- Al,Ti-codoped polar orthorhombic (Pca2_1) Hf0.5Zr0.5O2 with Al on 6.25% and Ti on 3.12% of the cation sites and compensating vacancies on 1.56% of the O sites, stress-free, one quasi-random Zr15Hf14Al2TiO63 cell, uniform polarization reversal through the tetragonal structure: DFT (r2SCAN) (remark: the same calculation in r2SCAN+rVV10 missed its lab check; the tetragonal structure is distorted; real films switch at far lower fields) intrinsic coercive field from the path's steepest slope (forward) 13.5 MV/cm, intrinsic coercive field from the path's steepest slope (backward) 5.6 MV/cm
- (100) face of MgO with no adsorbed species, one impact of a neutral 35 eV Ar atom, incident along the normal, aimed at a point 0.1 Å from the highest atom, which is O, on a line that passes 0.09 Å from O at the top and 0.10 Å from Mg 2.1 Å below the top, slab at 0 K, depths below the host's highest atom, negative above it: r2SCAN molecular dynamics (remark: one trajectory, not a mean) depth of the projectile (at 1 fs) -3.52 Å, depth of the projectile (at 6 fs) -2.87 Å, depth of the projectile (at 11 fs) -2.22 Å, depth of the projectile (at 16.3 fs) -1.58 Å, depth of the projectile (at 19.9 fs) -1.20 Å, depth of the projectile (at 23.9 fs) -0.89 Å
- aqueous cleavage of the Si-Si bond of SiH-Si at a corner of a ten-atom cage cut from silicon and capped with H, as on a (111) face (a cluster model of silicon) by F⁻ with NH4⁺, 3 further explicit waters, etchant at 1 mol/L, its parts already together, direct path with no adduct: ωB97M-V/C-PCM//B3LYP-D4 (remark: this method missed its lab check; no saddle was found, so a constrained structure stands in for it) Gibbs energy of the first transition state relative to the separated reactants (Si-F forms and Si-Si breaks, 25 °C) 111.7 kJ/mol
- gaseous InMe3(NCMe), name: (acetonitrile)trimethylindium: binary-encounter-Bethe (BEB) theory on G0W0 levels//ωB97X-D3(BJ) (remark: not checked against measurements) total electron-impact ionization cross section at 10 eV 0.630 Å², total electron-impact ionization cross section at 12 eV 1.46 Å², total electron-impact ionization cross section at 15 eV 3.89 Å², total electron-impact ionization cross section at 20 eV 8.56 Å², total electron-impact ionization cross section at 30 eV 15.4 Å², total electron-impact ionization cross section at 50 eV 20.9 Å²